Computed values

| Crystal | Symmetry | Theory | Remark | Static dielectric constant ε0 | lab value |
|---|---|---|---|---|---|
| tetragonal SrAgSCl | P4/nmm | PBEsol | doubtful | 27.6 | - |
| rhombohedral Sc4In3N7 | R-3m | PBEsol | doubtful | 45.4 | - |
| trigonal Hf2TiSnC4 | P3m1 | PBEsol | doubtful | 20.6 | - |
| cubic Ca2AlTaO6 | Fm-3m | r²SCAN | - | 111.8 | Ca(Al0.5Ta0.5)O3 (alloy, perovskite, P21/c): static permittivity = 20 (ceramic, microwave frequency) |
| Sr2PtH4 | I4/mmm | r²SCAN | - | 14.4 | - |
| monoclinic MgCd3TeS2Se | Pm | PBEsol | doubtful | 9.8 | - |
| tetragonal LuSi2NbO8 | I-4 | PBEsol | - | 17.5 | - |
| NaPbSeI | R3m | PBEsol | - | 16.9 | - |
| CdGaAlSe3Te | P1 | PBEsol | - | 10.6 | - |
| monoclinic CdBiO2Cl | P2_1/m | r²SCAN | - | 15.5 | - |
| tetragonal Li6S2Se | I4/mmm | PBEsol | - | 7.7 | - |
| tetragonal Ca2AgAlTe4 | I-42m | PBEsol | - | 8.4 | - |